| formula | space group | case | theory | result | experiment |
|---|---|---|---|---|---|
| Ni8CP | P4/mmm | - | GGA-PBEsol | density 7.347 g/cm³; mean distance to the nearest neighbour 2.040 Å; lattice constant a 3.888 Å; lattice constant c 7.663 Å; mean distance from the P site to its 6 nearest neighbours 1.988 Å | - |
| GaSbP6 | R3m | under biaxial strain of -1% in the (0001) plane | PET-OMAD-S (machine-learned potential) | energy relative to the unstrained cell 1.474 meV/atom; mean in-plane stress, positive in tension -1.272 GPa | - |
| As2SiTeO8 | Pm | - | rev-vdW-DF2 | mean distance from the Te site to its 4 nearest neighbours 2.011 Å | - |
| SrPbTi2O6 | Pmm2 | uniaxially strained by +2.4% along [010] | GGA-PBE | calculated band gap 2.20 eV | Pb0.5Sr0.5TiO3 (alloy): optical gap 3.55 eV (film) |